wurtzite-phase AlN(0001) layer between two platinum (111) contacts held at the same potential, 8 cation planes thick, fcc Pt strained to fit the film, abrupt single-domain model, with 1/3 N removed for each outermost cation at its top interface / PBEsol on r2SCAN+rVV10 geometries (remark: not checked against measurements; an electrode reconstructed; such voltages were far off in lab checks, mostly with the wrong sign) / built-in potential at zero displacement field (top minus bottom electron barrier): -1.19 V
a shorted capacitor of polar (Pca21) Hf0.5Zr0.5O2 (111) between Rh(111) electrodes, 6 cation planes thick, ordered alloy, fcc Rh strained to fit the film, abrupt single-domain model, polarization counted from cubic fluorite, with 1/2 O removed and 1/2 F added for each outermost cation at its top interface / RPBE on r2SCAN+rVV10 geometries (remark: not checked against measurements; such voltages were far off in lab checks, mostly with the wrong sign) / built-in potential at zero displacement field (top minus bottom electron barrier): -0.20 V
wurtzite-phase Al0.67Sc0.33N (0001) layer between two grounded Ti-terminated TiN (111) contacts, 8 cation planes thick, ordered alloy with zigzag chains of the rarer cation, rock-salt TiN strained to fit the film, abrupt single-domain model, with 1/3 H added for each outermost cation at its top interface / PBEsol on r2SCAN+rVV10 geometries (remark: not checked against measurements; the electrode is strained by up to 5.6%; such voltages were far off in lab checks, mostly with the wrong sign) / built-in potential at zero displacement field (top minus bottom electron barrier): -0.11 V